Simulation summary

compound & symmetry & case & lab value & theory & remark & transition level below conduction band (+1/0) [eV] \\
\hline
zinc-blende gallium arsenide & F$\bar{4}$3m & substitutional Se on the As site & GaAs (F-43m): defect level below the conduction band 5.8 meV (for Se, donor) & HSE06 & further charges may be stable & 0.00 \\
rutile SnO2 & P42/mnm & interstitial Na & - & r²SCAN with HSE06 band edges & - & 0.02 \\